Simulation summary

Compound & Case & Theory & Remark & Result \\
\hline
Rh(211) with adsorbed cyclo-CCH(O)CH2CH2CCHCHCH & - & rev-vdW-DF2 & - & net Bader charge on the adsorbate -0.84 e; work function change on adsorption (one adsorbate per 1.07 nm²) -0.79 eV; highest harmonic wavenumber of the adsorbate 3051 cm-1 \\
Mo((CH3)3CNH)((CH3)3CN)(NH) adsorbed on Mo/N-terminated β-Mo2N(001) & - & rev-vdW-DF2 & - & net Bader charge on the adsorbate -0.91 e; work function change on adsorption (one adsorbate per 1.62 nm²) -0.81 eV; highest harmonic wavenumber of the adsorbate 3331 cm-1 \\
BHN(CH3)2 adsorbed on Mo(321) & - & rev-vdW-DF2 & - & net Bader charge on the adsorbate -0.72 e; work function change on adsorption (one adsorbate per 1.11 nm²) -0.63 eV; highest harmonic wavenumber of the adsorbate 3010 cm-1 \\
SiCl4 adsorbed on GaAs(100)-(2×2), ending in As-S pairs & molecularly adsorbed at 0.78 per nm² & r2SCAN+rVV10 & - & net Bader charge on the adsorbate -0.02 e; vacuum level shift on adsorption -0.22 eV \\
MoO2Cl2 on free-standing graphene & molecularly adsorbed at 0.77 per nm² & r2SCAN+rVV10 & - & net Bader charge on the adsorbate -0.04 e; work function change on adsorption 0.59 eV \\
Ru(EtCp)2 adsorbed on amorphous HfO2 with 6.7 OH per nm² & molecularly adsorbed at 0.84 per nm² & r2SCAN+rVV10 & one small patch, and a learned potential made the glass & net Bader charge on the adsorbate 0.02 e; vacuum level shift on adsorption -0.07 eV \\
OSiO on Si-terminated RhSi(011) in the MnP structure, indexed with b < a < c & - & rev-vdW-DF2 & - & net Bader charge on the adsorbate -1.16 e; work function change on adsorption (one adsorbate per 1.58 nm²) 0.18 eV; highest harmonic wavenumber of the adsorbate 829 cm-1 \\
boron adatom on the silicon-terminated NbSi2(10-12) surface & - & rev-vdW-DF2 & - & net Bader charge on the adsorbate -1.73 e; work function change on adsorption (one adsorbate per 1.53 nm²) -0.09 eV; highest harmonic wavenumber of the adsorbate 635 cm-1 \\
adsorbed CCCHCHCHCHCHO on Cu(111) & - & rev-vdW-DF2 & - & net Bader charge on the adsorbate -1.25 e; work function change on adsorption (one adsorbate per 0.9 nm²) -0.62 eV; highest harmonic wavenumber of the adsorbate 3082 cm-1 \\
AlEt3 adsorbed on a free monolayer of MoS2, with one top S in 16 missing & molecularly adsorbed at 0.72 per nm² & r2SCAN+rVV10 & - & net Bader charge on the adsorbate 0.03 e; vacuum level shift on adsorption 0.18 eV \\
SiCl4 adsorbed on Si-terminated tetragonal MoSi2(112) precovered with 3.2 CH per nm² & 1.24 nm² of surface per periodic cell & rev-vdW-DF2 & - & net Bader charge on the adsorbate -0.03 e; work function change on adsorption -0.11 eV; highest harmonic wavenumber of the adsorbate 592 cm-1 \\
adsorbed IrH(PF3) on Ir(111) & - & rev-vdW-DF2 & some starts fell apart, so it may be short-lived & net Bader charge on the adsorbate 0.02 e; work function change on adsorption (one adsorbate per 1.03 nm²) -0.04 eV; highest harmonic wavenumber of the adsorbate 2097 cm-1 \\
Hf(N(CH3)2)2N adsorbed on Hf/N-terminated HfN(100) & - & rev-vdW-DF2 & - & net Bader charge on the adsorbate -0.92 e; work function change on adsorption (one adsorbate per 1.03 nm²) 0.00 eV; highest harmonic wavenumber of the adsorbate 3024 cm-1 \\
CCHCHC(CH)CHC adsorbed on Ru(0001) & - & rev-vdW-DF2 & - & net Bader charge on the adsorbate -1.49 e; work function change on adsorption (one adsorbate per 1.02 nm²) -0.59 eV; highest harmonic wavenumber of the adsorbate 3057 cm-1 \\
CHOH adsorbed on Co/Si-terminated CoSi2(110) & - & rev-vdW-DF2 & - & net Bader charge on the adsorbate -1.04 e; work function change on adsorption (one adsorbate per 1.21 nm²) 0.11 eV; highest harmonic wavenumber of the adsorbate 3471 cm-1 \\
AsH3 on Si(100)-(2×1) with each dimer atom capped by a single F & molecularly adsorbed at 0.85 per nm² & r2SCAN+rVV10 & - & net Bader charge on the adsorbate 0.07 e; vacuum level shift on adsorption -0.20 eV \\
Al(N(CH3)2)Cl on the Al-terminated RuAl(100) surface & - & rev-vdW-DF2 & - & net Bader charge on the adsorbate 0.19 e; work function change on adsorption (one adsorbate per 1.07 nm²) 0.11 eV; highest harmonic wavenumber of the adsorbate 2986 cm-1 \\
AlH adsorbed on Ni(111) & - & rev-vdW-DF2 & - & net Bader charge on the adsorbate 1.11 e; work function change on adsorption (one adsorbate per 0.85 nm²) -0.11 eV; highest harmonic wavenumber of the adsorbate 1870 cm-1 \\
O3 adsorbed on bare α-quartz SiO2(0001), closed by siloxane bridges & coverage 0.70 per nm², intact & r2SCAN+rVV10 & - & net Bader charge on the adsorbate -0.01 e; vacuum level shift on adsorption 0.01 eV \\
surface species SiOCH(CH2N(CH3)2)(CH3) on Si-terminated NiSi2(111) & - & rev-vdW-DF2 & - & net Bader charge on the adsorbate -0.40 e; work function change on adsorption (one adsorbate per 1.15 nm²) -1.40 eV; highest harmonic wavenumber of the adsorbate 3032 cm-1 \\
adsorbed InCl3 on β-Si3N4(0001) with surface densities of 6.0 nm⁻² NH2 and 6.0 nm⁻² NH & molecularly adsorbed at 0.67 per nm² & r2SCAN+rVV10 & - & net Bader charge on the adsorbate -0.20 e; vacuum level shift on adsorption 1.42 eV \\
CH2CHC adsorbed on Si-terminated C54-TiSi2(111) & - & rev-vdW-DF2 & - & net Bader charge on the adsorbate -2.13 e; work function change on adsorption (one adsorbate per 1.36 nm²) -0.28 eV; highest harmonic wavenumber of the adsorbate 3029 cm-1 \\
CH3CH(O)CH2NC adsorbed at the Ni-terminated (100) face of δ-Ni2Si, with axes b < a < c & - & rev-vdW-DF2 & - & net Bader charge on the adsorbate -1.08 e; work function change on adsorption (one adsorbate per 1.05 nm²) -0.82 eV; highest harmonic wavenumber of the adsorbate 3021 cm-1 \\
BuPO3H2 adsorbed on bare RuO2(110) & molecularly adsorbed at 0.85 per nm² & r2SCAN+rVV10 & the slab's magnetism is unchecked; the slab's magnetism is probably much exaggerated; at best metastable, as a reacted form is lower in r2SCAN+rVV10 & net Bader charge on the adsorbate 0.17 e; work function change on adsorption -0.77 eV; magnitude of the adsorbate's Hirshfeld spin moment 0.01 μB \\